crystal	space group	method	mean distance from La to its 6 nearest neighbours [Å]
triclinic ScIn$_2$LaO$_6$	P1	DFT-HSE06	2.394